Computed values

cubic O3SrTi (Pm-3m), cerium on the strontium site, 12.5% Ce / PBEsol+SOC (remark: doubtful: the moment doesn't fit the electron count, so bands are partly filled on this k-mesh) / calculated largest spacing between adjacent energy levels near the Fermi level: 1.933 eV / calculated HOMO-LUMO energy gap ΔE_HL: 0.000 eV [experiment: undoped O3SrTi (cubic perovskite, Pm-3m): band gap 3.3 eV (indirect, approximate)]
MgNi2P2 (I4/mmm), cobalt on the nickel site, 1 in 10 / r²SCAN / density of electronic states g(E) within roughly 0.4 eV on either side of the Fermi level: 0.444 states/eV per atom
(100) Al3Sc5 surface (I4/mmm), 4.3 Å film / r²SCAN / density of electronic states g(E) within roughly 0.2 eV on either side of the Fermi level: 1.306 states/eV per atom
FeIrTi2 (P4/mmm), neutral vacant iron site, 32-atom cell, from the pure elements / vdW-DF-cx (remark: doubtful: it includes the strain energy of another functional's geometry) / defect formation energy: 1.38 eV